DFT results

crystal & case & theory & result \\
\hline
transition state of the gas-phase ligand exchange Pt(MeCp)(CH3)3 + BH3 → PtH(MeCp)(CH3)2 + BH2CH3 & singlet PES & ωB97X-D3(BJ) & length of the breaking Pt–C bond 2.07 angstrom; Mayer bond order for the Pt-C bond being cleaved 0.79; length of the breaking B–H bond 1.22 angstrom; Mayer bond order for the B-H bond being cleaved 0.82; length of the forming Pt–H bond 2.11 angstrom; MBO of the forming Pt–H bond 0.12 \\
transition state of the gas-phase protolysis Pt(MeCp)(CH3)3 + HCl → Pt(MeCp)(CH3)2Cl + CH4 & step 2 of 2 along the singlet reaction coordinate & ωB97X-D3(BJ) & distance between the Pt and C atoms whose bond is broken in the reaction 2.56 angstrom; Pt–C Mayer BO (bond cleaved in the reaction) 0.33; distance between the H and Cl atoms whose bond is broken in the reaction 2.30 angstrom; H–Cl Mayer BO (bond cleaved in the reaction) 0.13; platinum–chlorine distance for the bond that the reaction forms 3.23 angstrom; Mayer bond index of the Pt-Cl bond that the reaction creates 0.27 \\
reactant complex of the gas-phase ligand exchange Pt(CH3)3Cp + AlH3 → PtH(CH3)2Cp + AlH2(CH3) & multiplicity: singlet & ωB97X-D3(BJ) & distance between the Pt and C atoms whose bond is broken in the reaction 2.04 angstrom; Pt–C Mayer BO (bond cleaved in the reaction) 0.97; distance between the Al and H atoms whose bond is broken in the reaction 1.70 angstrom; Al–H Mayer BO (bond cleaved in the reaction) 0.47; platinum–hydrogen distance for the bond that the reaction forms 1.72 angstrom; Mayer bond index of the Pt-H bond that the reaction creates 0.44 \\
gas-phase insertion Pt(CH3)3Cp + SiH2 → Pt(SiH2CH3)(CH3)2Cp & - & ωB97X-D3(BJ) & Pt–C distance in the product (broken bond) 3.43 angstrom; Mayer's bond order for the ruptured platinum-carbon bond in the reaction product 0.00; r(Pt–Si) for the bond formed in the product 2.29 angstrom; Mayer's bond order for the new platinum-silicon bond in the reaction product 0.94; r(Si–C) for the bond formed in the product 1.88 angstrom; Mayer's bond order for the new silicon-carbon bond in the reaction product 1.10 \\